Computed values

DFT (PBEsol) run on Si1 Ta1 Ti1, (100)-cut slab, about 11 Å thick (on the ordered crystal's own axes), with Zr for the outermost Ti finished: avg. NN distance rNN = 2.595 Å, height difference Δz between the highest and lowest atoms = 9.820 Å, separation between a replacement atom and the closest atom in the rest of the thin film = 2.741 Å
r2SCAN+D3(BJ) run on Br1 Ga1 S1 (Pmn21, orthorhombic), two-dimensional crystal, 1 layer finished: avg. NN distance rNN = 2.282 Å, height difference Δz between the highest and lowest atoms = 5.866 Å, lattice parameter a = 3.706 Å, length of lattice vector b = 5.212 Å
DFT (PBEsol) run on As2 Be1 K2 Rb2, (11-20)-cut slab, about 8 Å thick (on the ordered crystal's own axes), with Mg for the outermost Be finished: avg. NN distance rNN = 2.865 Å, height difference Δz between the highest and lowest atoms = 6.646 Å, separation between a replacement atom and the closest atom in the rest of the thin film = 2.449 Å
DFT (PBEsol) run on Fe5 Zn1 (Cmmm, orthorhombic), (010) surface plane, 11.8 Å film finished: avg. NN distance rNN = 2.413 Å, geometric slab thickness excluding atomic radii = 10.07 Å, shortest interatomic distance = 2.366 Å